## La2MnIr4P3 (P-4m2)
DFT-r2SCAN results
second-order elastic constant C11: 267 GPa
second-order elastic constant C12: 139 GPa
second-order elastic constant C13: 130 GPa
second-order elastic constant C33: 284 GPa
second-order elastic constant C44: 93.7 GPa
second-order elastic constant C66: 91.5 GPa

## K₂ReOCl₅ (Pnma)
r2SCAN+rVV10 results
second-order elastic constant C44: 12.4 GPa
second-order elastic constant C55: 8.0 GPa
second-order elastic constant C66: 13.1 GPa

## Ba2YAg5S6 (C2/m)
DFT-r2SCAN results
second-order elastic constant C46: 1.9 GPa

## Ta₆CoSn₂ (P6̄2m)
DFT-r2SCAN results
second-order elastic constant C11: 296 GPa
second-order elastic constant C12: 146 GPa
second-order elastic constant C13: 139 GPa
second-order elastic constant C33: 255 GPa
second-order elastic constant C44: 78.7 GPa

## V₆MoRu (Amm2)
DFT-r2SCAN results
second-order elastic constant C44: 50.3 GPa
second-order elastic constant C55: 18.6 GPa
second-order elastic constant C66: 100 GPa

## TaNb₂Ru₃ (Pmma)
DFT-r2SCAN results
second-order elastic constant C44: 64.2 GPa
second-order elastic constant C55: 110 GPa
second-order elastic constant C66: 76.5 GPa

## Sc4GeSiC2 (P-6m2)
DFT-r2SCAN results
second-order elastic constant C11: 214 GPa
second-order elastic constant C12: 65.2 GPa
second-order elastic constant C13: 47.0 GPa
second-order elastic constant C33: 247 GPa
second-order elastic constant C44: 75.4 GPa

## NbW₂B₄ (Immm)
DFT-r2SCAN results
second-order elastic constant C11: 614 GPa
second-order elastic constant C12: 201 GPa
second-order elastic constant C13: 201 GPa
second-order elastic constant C22: 539 GPa
second-order elastic constant C23: 244 GPa
second-order elastic constant C33: 587 GPa

## Ca₅In₂Sb₆ (Pbam)
r2SCAN+rVV10 results
second-order elastic constant C44: 22.2 GPa
second-order elastic constant C55: 16.3 GPa
second-order elastic constant C66: 30.6 GPa

## CaIrGaSn (Cmc2₁)
DFT-r2SCAN results
second-order elastic constant C11: 168 GPa
second-order elastic constant C12: 47.5 GPa
second-order elastic constant C13: 91.1 GPa
second-order elastic constant C22: 103 GPa
second-order elastic constant C23: 41.7 GPa
second-order elastic constant C33: 112 GPa

## LiFeSiO4 (Pc)
r2SCAN+U results
second-order elastic constant C44: 16.7 GPa
second-order elastic constant C55: 32.5 GPa
second-order elastic constant C66: 18.3 GPa
second-order elastic constant C15: -0.8 GPa
second-order elastic constant C25: -1.8 GPa
second-order elastic constant C35: 5.8 GPa

## Mg₄Au₂Sn (R3̄m)
DFT-r2SCAN results
second-order elastic constant C11: 100 GPa
second-order elastic constant C12: 57.5 GPa
second-order elastic constant C13: 39.0 GPa
second-order elastic constant C33: 73.7 GPa
second-order elastic constant C44: 21.4 GPa
second-order elastic constant C14: -14.3 GPa